Calculated properties

Formula	Space group	System	Functional	Remark	Result
Pb₃SnS₄	R3̄m	neutral tin self-interstitial, 32 atoms per supercell	hybrid DFT (HSE06)	-	calculated gap between filled and empty levels 0.074 eV; net spin moment of the cell 0.007 μB; largest spin moment on one atom 0.001 μB
stannite copper cadmium germanium selenide	I4̄2m	mercury on the cadmium site, substitution level 1/5	LDA (VWN)	-	calculated gap between filled and empty levels 0.000 eV
magnesium sesquicarbide	P2₁/c	fluorine on the carbon site (2-fold site), substitution level 1/18	optB88-vdW	-	calculated gap between filled and empty levels 0.270 eV
Pb4SSeTe2	R-3m	neutral Se vacancy, 32-atom cell	DFT (r2SCAN)	-	calculated gap between filled and empty levels 0.194 eV
Ag2MnSnS4	I-4	Sb substituting for Sn, 1 in 4	DFT-PBEsol	-	calculated gap between filled and empty levels 0.000 eV
TiAl₂Cl₈	C2/c	niobium on the titanium site, substitution level 1/4	DFT (LDA)	-	calculated gap between filled and empty levels 0.000 eV
InGa₂As₃	Pmm2	neutral gallium on the indium site, 24 atoms per supercell	AM05	-	calculated gap between filled and empty levels 0.052 eV
Ga4AlAs2Sb3	Cm	neutral Ga vacancy (next to 1 As and 3 Sb), 30-atom cell	SCAN+rVV10	-	calculated gap between filled and empty levels 0.000 eV
Ga₅AlAs₂Sb₄	Pmm2	tin on the antimony site (site 4 of 4), substitution level 1/8	hybrid DFT (HSE06)	-	calculated gap between filled and empty levels 0.000 eV
CN	Pnnm	cobalt on the carbon site, substitution level 1/16	SCAN+rVV10	-	calculated gap between filled and empty levels 1.032 eV
Mg₂SnGeN₄	Pmn2₁	gold on the magnesium site, substitution level 1/8	DD-RSH-CAM	-	calculated gap between filled and empty levels 1.887 eV; net spin moment of the cell 1 μB; largest spin moment on one atom 0.320 μB
In₄NPAs₂	Pm	antimony on the phosphorus site, substitution level 1/4	DFT-PBEsol	-	calculated gap between filled and empty levels 0.000 eV
kesterite Cu2ZnSnSe4	I-4	Ir substituting for Cu (site 1 of 2), 1 in 10	mTASK	-	calculated gap between filled and empty levels 0.000 eV
InGa3PSb3	Amm2	As substituting for Sb (next to 3 Ga and 1 In), 1 in 12	rVV10	-	calculated gap between filled and empty levels 0.000 eV
YScN₂	R3m	-	DFT-PBEsol	doubtful: it relaxed to a cell whose proportions differ from the given one's by over 8%	calculated gap between filled and empty levels 0.000 eV
NaCl-type tin selenide	-	tungsten on the tin site, substitution level 1/16	hybrid DFT (HSE06)	doubtful: the moment doesn't fit the electron count, so bands are partly filled on this k-mesh	calculated gap between filled and empty levels 0.000 eV; net spin moment of the cell 3 μB; largest spin moment on one atom 2.173 μB